First-principles data

When a vacancy of O next to interstitial H in HfSiO4 (I41/amd) (charge -2, spin 1/2, about C1 symmetry, nucleus: Hf with 1 H at 1.86 Å and 6 O at 2.20 to 2.64 Å, with the most spin) is calculated with r²SCAN on HSE06 geometries, the N↑ − N↓ in the atom's Voronoi cell is 0.343 electrons.
We ran HSE06 hybrid DFT on interstitial Tc in diamond cubic Si (Fd-3m) (charge -1, spin 1, about Td symmetry, nucleus: Si with 4 Si at 2.35 to 2.36 Å, 4.49 Å from the atom with the most spin, mean of 12 alike) (remark: sensitive to the k-mesh) and found that its N↑ − N↓ in the atom's Voronoi cell is 0.009 electrons, its s contribution to the site's PAW-sphere spin magnetisation is 0.003 electrons and its l = 1 component of the spin population in the atom's PAW sphere is 0.002 electrons.
When interstitial In in zinc-blende InP (F-43m) (charge +2, spin 1/2, about Td symmetry, nucleus: P with 4 In at 2.54 to 2.57 Å, 6.46 Å from the atom with the most spin, mean of 12 alike) is calculated with PBEsol on HSE06 geometries, the N↑ − N↓ in the atom's Voronoi cell is 0.013 electrons.
When F$_{\mathrm{O}}$–H$_{\mathrm{i}}$ in baddeleyite-type HfO$_2$ (charge -1, spin 1/2, on the O site with 3 Hf at a mean 2.08 Å, about C1 symmetry, nucleus: Hf with 7 O at 2.05 to 2.22 Å, 4.08 Å from the atom with the most spin) is calculated with r²SCAN on HSE06 geometries (remark: this charge is never the stable one), the N↑ − N↓ in the atom's Voronoi cell is 0.025 electrons.
We ran PBEsol on HSE06 geometries on B on Si's site next to C on Si's site in beta-Si3N4 (P63/m) (charge +1, spin 1, about Cs symmetry, nucleus: Si with 4 N at 1.70 to 1.81 Å, 1.81 Å from the atom with the most spin) and found that its N↑ − N↓ in the atom's Voronoi cell is 0.012 electrons.
We ran r²SCAN on HSE06 geometries on Si on C's site next to a vacancy of C in 4H-SiC (P63mc) (4H polytype, charge +1, spin 1/2, on the quasi-cubic site of C and the quasi-cubic site of C, about C1 symmetry, nucleus: Si with 2 C at 1.89 Å and 2 Si at 2.20 to 2.56 Å, 3.2 Å from the atom with the most spin) and found that its N↑ − N↓ in the atom's Voronoi cell is 0.108 electrons.
When P on O's site in beta-Ga2O3 (C2/m) (charge 0, spin 1/2, on the O site with 3 Ga at a mean 1.91 Å, about Cs symmetry, nucleus: P with 3 Ga at 2.20 to 2.28 Å, part of the defect and with the most spin) is calculated with r²SCAN on HSE06 geometries (remark: this charge is never the stable one), the N↑ − N↓ in the atom's Voronoi cell is 0.653 electrons.
When Sc on In's site in bixbyite In2O3 (Ia-3) (charge +1, spin 1/2, on the In site with 6 O at a mean 2.19 Å, about C1 symmetry, nucleus: Sc with 6 O at 2.06 to 2.21 Å, part of the defect, 2.19 Å from the atom with the most spin) is calculated with DD-PBE0 on HSE06 geometries, the N↑ − N↓ in the atom's Voronoi cell is -0.012 electrons.
When V$_{\mathrm{O}}$–V$_{\mathrm{Si}}$ in α-quartz SiO$_2$ (charge +1, spin 1/2, about C1 symmetry, nucleus: Si with 4 O at 1.58 to 1.89 Å, 2.84 Å from the atom with the most spin) is calculated with HSE06 hybrid DFT (remark: this charge is never the stable one), the N↑ − N↓ in the atom's Voronoi cell is -0.001 electrons, the s contribution to the site's PAW-sphere spin magnetisation is -0.001 electrons, the l = 1 component of the spin population in the atom's PAW sphere is -0.002 electrons and the d-orbital spin population in the atom's PAW sphere is 0.001 electrons.
When Se$_{\mathrm{O}}$ in monoclinic ZnGaInO$_4$ (#10) (Ga and Zn ordered in rows, charge +1, spin 1/2, on the O site with 2 Ga and 2 Zn at a mean 2.03 Å, about Cs symmetry, nucleus: Ga with 3 O at 1.81 to 1.88 Å and 1 Se at 2.33 Å, 2.33 Å from the atom with the most spin, mean of 2 alike) is calculated with PBEsol on HSE06 geometries (remark: this charge is never the stable one), the N↑ − N↓ in the atom's Voronoi cell is -0.002 electrons.
We ran r²SCAN on HSE06 geometries on Zn$_{\mathrm{Si}}$ in sinoite (Si$_2$N$_2$O) (charge 0, spin 1, about C1 symmetry, nucleus: Si with 1 O at 1.62 Å and 3 N at 1.71 to 1.74 Å, 1.74 Å from the atom with the most spin, mean of 2 alike) and found that its N↑ − N↓ in the atom's Voronoi cell is -0.002 electrons.
We ran r²SCAN on HSE06 geometries on Cl$_{\mathrm{O}}$–V$_{\mathrm{Al}}$ in α-Al$_2$O$_3$ (#167) (charge -1, spin 1/2, about C1 symmetry, nucleus: Al with 6 O at 1.82 to 1.99 Å, 1.93 Å from the atom with the most spin) and found that its N↑ − N↓ in the atom's Voronoi cell is -0.006 electrons.
We ran DD-PBE0 on HSE06 geometries on Fe$_{\mathrm{i}}$ in zinc-blende Si$_{0.5}$Ge$_{0.5}$ (an ordered alloy, charge 0, spin 1, about Td symmetry, nucleus: Ge with 4 Si at 2.40 Å, 4.8 Å from the atom with the most spin, mean of 4 alike) and found that its N↑ − N↓ in the atom's Voronoi cell is 0.000 electrons.
We ran PBEsol on HSE06 geometries on N$_{\mathrm{O}}$–V$_{\mathrm{O}}$ in m-ZrO$_2$ (charge 0, spin 1/2, on the O site with 4 Zr at a mean 2.21 Å and the O site with 3 Zr at a mean 2.09 Å, about C1 symmetry, nucleus: Zr with 6 O at 2.04 to 2.27 Å, with the most spin) and found that its N↑ − N↓ in the atom's Voronoi cell is 0.277 electrons.
When a vacancy of Ga in zinc-blende GaP (F-43m) (charge -2, spin 1/2, about C3v symmetry, nucleus: Ga with 4 P at 2.36 to 2.39 Å, 2.36 Å from the atom with the most spin, mean of 3 alike) is calculated with r²SCAN on HSE06 geometries, the N↑ − N↓ in the atom's Voronoi cell is 0.008 electrons.